Simulation summary

Cs2K7(01-12) surface in R-3m, #166 by r²SCAN -> surface energy 0.10 J/m2
Ca3MnZr4(AsO4)8 in I-42m, #121 by B3LYP -> volume 12.5 Å³/atom
NaAlTe2 in I4/mcm, #140 by HSE -> volume 29.2 Å³/atom
ThFe3Al2(10-10) surface in P6/mmm, #191 by r²SCAN -> surface energy 1.73 J/m2
NiSn(BO3)2 in R-3, #148 by r²SCAN+U -> shear modulus 92 GPa, Young's modulus 236 GPa
La5Pt4 in C2/m, #12 by r²SCAN -> energy of formation -1.13 eV/atom
Hf3Cu4Ga4 in Immm, (010) surface by r²SCAN -> work function 4.53 eV
Ca6MoO8 in Fm-3m, #225 by r²SCAN+U -> density 3.63 g/cm³, energy above competing phases 9 meV/atom
NaCl-type lanthanum bismuthide(110) surface by r²SCAN (remark: on (110), next to Bi and La) -> barrier to splitting gaseous H2 in r2SCAN 0.841 eV, barrier to splitting adsorbed H2 in r2SCAN 1.02 eV, transition-state energy for splitting H2 in r2SCAN 0.84 eV, energy of H2's fragments side by side in r2SCAN 0.70 eV
fluorite-type radium fluoride(111) surface by r²SCAN -> ionization energy 7.35 eV
LiScCr2O8 in I-4m2, #119 by r²SCAN+U -> volume 11.5 Å³/atom
Tm13In2 in P-1, #2 by r²SCAN (remark: 4f moments left out; the magnetic order is undecided) -> net moment 0.00 μB/atom
BaMgIn11 in C2/m by r²SCAN+rVV10 -> calculated band gap 0.00 eV
Ba2As2O7 in P-1 by r²SCAN -> shear modulus 21 GPa, Young's modulus 55 GPa
Mn2Co3Al in P-3m1, #164 by r²SCAN -> shear modulus 117 GPa, Young's modulus 294 GPa
double perovskite Ba2YSbO6 in Fm-3m, #225 by r²SCAN -> bulk modulus 144 GPa
wurtsalt ZnZrN2 by QSGW with the vertex -> band gap by QSGW with the vertex 3.46 eV, least direct gap by QSGW with the vertex 4.16 eV
Cd3Se2S in Cmc21, #36 by HSE -> calculated least direct gap 1.79 eV, calculated band gap with spin-orbit coupling 1.69 eV
Ti3SnO8 in P2 by r²SCAN -> bulk modulus 217 GPa
Tb(SeO3)I in Pnma, #62 by r²SCAN+rVV10 -> bulk modulus 45 GPa
BaAg2SnS4 in I222, #23 by derived from a search for surface states (r²SCAN+rVV10) (remark: may differ on a face or cut of like energy) -> share of the crystal's semilocal gap that the face keeps 100 %
4H-silicon carbide by G₀W₀@r²SCAN -> calculated least direct gap by G0W0 with spin-orbit coupling 4.70 eV, calculated excess of the least direct gap over the band gap by G0W0 with spin-orbit coupling 1.24 eV
Lu3Pd2Ga9 in Immm by GGA-PBEsol -> volume 17.1 Å³/atom
Ca3SnSi2O9 in P21/c, #14 by r²SCAN -> depth of the self-trapped electron's level 2.37 eV, electron self-trapping energy 0.64 eV, self-trapping energy of an electron on a metal or metalloid 0.64 eV